Simulation summary

DFT-r2SCAN run on In3PAs2 [P4/mmm, tetragonal], with the lattice vectors of In3PSb2 finished: mean nearest-neighbor separation = 3.115 Å, mean bond length between the As site and its 13 nearest neighbours = 3.395 Å
DFT-r2SCAN run on RhCr [Pmma, orthorhombic], sheared by +5.4% between the [010] and [001] axes finished: mean nearest-neighbor separation = 2.523 Å, minimum first-shell coordination distance d_min of Rh = 2.523 Å, distance from Rh to its farthest first-shell neighbor = 2.835 Å
DFT-r2SCAN run on NiY2Ge3 [P6/mmm, hexagonal], +3% biaxial (11-20) strain at constant perpendicular cell length finished: mean nearest-neighbor separation = 2.575 Å, minimum first-shell coordination distance d_min of Y = 3.127 Å, distance from Y to its farthest first-shell neighbor = 3.291 Å
DFT-r2SCAN run on Sn2MoNb5 [P-4m2, tetragonal], -3% biaxial (001) strain at constant perpendicular cell length finished: mean nearest-neighbor separation = 2.623 Å, minimum first-shell coordination distance d_min of Nb = 2.496 Å, distance from Nb to its farthest first-shell neighbor = 3.231 Å